Computed values

hafnium orthosilicate (HfSiO4) [I4_1/amd], Ni at an interstitial site, μi = μi(pure element) for every species / rev-vdW-DF2 with HSE06 band edges (remark: a lower state may be missing; not checked against measurements) / formation energy with the Fermi level at midgap: 3.82 eV / equilibrium charge state for a mid-gap Fermi level: 1 e
AlGaSb2 [P-4m2], Hf on the Ga site, ordered compound, μi set to the pure elements / r²SCAN+rVV10 with HSE06 band edges (remark: not checked against measurements) / formation energy with the Fermi level at midgap: 1.28 eV / equilibrium charge state for a mid-gap Fermi level: 1 e
MgZnSe2 [P-4m2], interstitial Ag, an ordered alloy, with the pure elements as reservoirs / r²SCAN+rVV10 with HSE06 band edges (remark: a lower state may be missing; not checked against measurements) / formation energy with the Fermi level at midgap: 1.33 eV / equilibrium charge state for a mid-gap Fermi level: 1 e
HZO (HfZrO4) [P2_1], Se on the O site, ordered alloy, 2a site coordinated by 2 Zr, 1 Hf and 1 O at an average distance of 2.21 Å, chemical potentials set to those of the pure elements / r²SCAN with HSE06 band edges (remark: not checked against measurements) / formation energy with the Fermi level at midgap: 6.74 eV / equilibrium charge state for a mid-gap Fermi level: 0.00 e
AlGa3P4 [P-43m], Cu on the Al site, ordered compound, μi set to the pure elements / r²SCAN with HSE06 band edges (remark: not checked against measurements) / formation energy with the Fermi level at midgap: 2.18 eV / equilibrium charge state for a mid-gap Fermi level: -2 e
aluminum antimonide (AlSb), Ag at an interstitial site, μi = μi(pure element) for every species / HSE (remark: a lower state may be missing; not checked against measurements) / formation energy with the Fermi level at midgap: 1.33 eV / equilibrium charge state for a mid-gap Fermi level: 1 e / charge-state +1 formation energy (EF at the VB maximum): 0.46 eV / charge-state 0 formation energy (EF at the VB maximum): 1.82 eV
AlGa7As8 [F-43m], Cd on the Ga site, ordered alloy, 24g, 4 As first neighbours averaging 2.46 Å, elemental-reservoir limit with zero chemical potential offsets / rev-vdW-DF2 with HSE06 band edges (remark: not checked against measurements) / formation energy with the Fermi level at midgap: 0.94 eV / equilibrium charge state for a mid-gap Fermi level: -1 e
B1 lead(II) sulfide, C on the S site, μi = μi(pure element) for every species / HSE (remark: not checked against measurements) / formation energy with the Fermi level at midgap: 5.42 eV / equilibrium charge state for a mid-gap Fermi level: -2 e / charge-state +4 formation energy (EF at the VB maximum): 5.19 eV / charge-state +3 formation energy (EF at the VB maximum): 5.27 eV / charge-state -2 formation energy (EF at the VB maximum): 6.22 eV